delta-tungsten monocarbide (+3% (11-20) biaxial strain, out-of-plane dimension fixed) was studied in r²SCAN+SOC, where its D(E) averaged from about 0.2 eV below to about 0.2 eV above EF equals 0.121 states/eV per atom, its strain energy equals 56.40 meV atom⁻¹ and its ⟨σ∥⟩ (tension positive) equals 27.07 GPa. Within DFT-r2SCAN, Ti8Al2BiSb [P-1] is found to have a mean separation ⟨d⟩ between bismuth and its 12 closest neighbors of 2.977 Å. Sr3Zn4 [Immm] was studied in DFT-PBEsol, where its incompressibility equals 30 GPa. Hf2TaWSi2 [P-4m2] was studied in RPA@r²SCAN (remark: doubtful: the cell and its end members may not have kept one structure), where its excess enthalpy over a mechanical mixture of P4/nmm HfTaSi and P4/nmm HfWSi equals -33.42 meV atom⁻¹. Ti2Mo [C2/m] was studied in TASK, where its calculated band gap equals 0.00 eV. Ta2NbAsP2 [Cc] was studied in GAM, where its atomic volume equals 15.4 A^3/atom. Al4GaNPAs3 [Cm] was studied in PET-OMat-S (machine-learned potential), where its VRH shear modulus G equals 45.41 GPa, its isotropic Young's modulus in the Voigt–Reuss–Hill (VRH) scheme equals 113.9 GPa, its highest Gamma-point phonon wavenumber of the calculated cell equals 666.3 cm^-1, its excess enthalpy over a mechanical mixture of Cm Ga5NPAs3 and Cm Al5NPAs3 equals 20.42 meV atom⁻¹, its Poisson's ratio from the Hill-averaged bulk and shear moduli equals 0.254 and its calculated Vickers hardness (empirical relation) equals 6.857 GPa. Within DFT (LDA), CoNi7 [Fm-3m] (lattice fixed to that of CoIr7) is found to have a D(E) averaged from about 0.2 eV below to about 0.2 eV above EF of 2.106 states/eV per atom, a spin polarisation of the electronic states near the Fermi level of -84.63 % and a largest single-site spin moment (m_max) of 1.887 μB. Within AM05, PdCuSb2 [P-3m1] is found to have an E_form of -0.25 eV/atom. Within PET-MAD-S 1.6 (machine-learned potential), Lu2Se3 [R-3c] is found to have an atomic volume of 27.1 A^3/atom. Within MACE-MPA-0 (machine-learned potential), CaPdSb2O6 [R3] is found to have an E_form of -1.46 eV/atom. HfTeCl2 [R3m] was studied in LDA+SOC, where its hole effective mass mh* harmonically averaged over directions equals 0.556 m₀. Within DFT-PBEsol, MgGeTe2 [R-3m] (remark: doubtful) is found to have a direction-averaged optical dielectric constant of 19.28, a mean κ_lat (T = 300 K) of 2.349 W m⁻¹ K⁻¹, a phonon thermal conductivity perpendicular to the c-axis at 300 K of 2.375 W m⁻¹ K⁻¹, a lattice thermal conductivity κL along c at 300 K of 2.296 W m⁻¹ K⁻¹, a directionally averaged lattice thermal conductivity at 300 K without isotope scattering of 2.379 W m⁻¹ K⁻¹ and a n∞ (orientational average) of 4.391. Within DFT-PBEsol, CaZr2Co2 [I4/mmm] is found to have an incompressibility of 100 GPa. Within PET-MAD-S 1.6 (machine-learned potential), PdCdAu2 [F222] is found to have a highest Gamma-point phonon wavenumber of the calculated cell of 160.3 cm^-1 and an excess enthalpy over a mechanical mixture of I4/mmm PdAu3 and I4/mmm PdCd3 of -125.5 meV atom⁻¹. Li3Sc3Ag3Al2Ga [Imm2] (+0.5% isotropic strain within the (001) plane) was studied in DFT-PBEsol, where its strain energy equals 0.288 meV atom⁻¹ and its ⟨σ∥⟩ (tension positive) equals 0.556 GPa.